Mg2Si(110) (Fm-3m)/Si(110) (Fd-3m), fit 3; r²SCAN+rVV10 with HSE06 band edges; valence offset (film less substrate): 0.169 eV; conduction offset (film less substrate): -0.410 eV; vs expt.: Mg2Si on Si: Schottky barrier for electrons 0.52 eV (heavily doped n-type, annealed 300 C, contact resistivity versus doping)
PtGe(101) (Pnma) on top of Bi2Te3(0001) (R-3m); r²SCAN+rVV10 (remark: this method failed a lab check: work of separation); work of separation: 0.829 J/m²
ZrTe2(0001) (P-3m1) on top of K3As(10-10) (P6_3/mmc); r²SCAN+rVV10; shortest distance across: 3.31 Å; interface dipole: 2.85 eV
bilayer with LaOCl on top of MoSeTe; r²SCAN+rVV10; binding energy: 13.2 meV/Å²; spacing: 3.61 Å; interface dipole: -0.0586 eV